Q: What does mBEEF give for GeHf$_2$O$_8$Si (I$\bar{4}$m2, tetragonal)?
A: The formation energy referenced to the I41/amd phases of HfSiO$_4$ and HfGeO$_4$ is 6.693 meV/atom.

Task: estimate the PBEsol result for titanium vanadium boride (Ti$_2$VB$_2$) (P4/mbm, tetragonal) (remark: without LO-TO splitting).
Answer: highest optical phonon frequency at Γ 722 cm⁻¹

Task: estimate the r2SCAN result for D03 LaMg$_3$ (remark: without LO-TO splitting).
Answer: highest optical phonon frequency at Γ 230 cm⁻¹

Q: What does HISS+SOC give for copper cadmium gallium selenide (CuCd$_2$GaSe$_4$) (I$\bar{4}$2m, tetragonal) (keeping the CuHg$_2$GaSe$_4$ lattice)?
A: The calculated minimum direct band gap is 1.765 eV.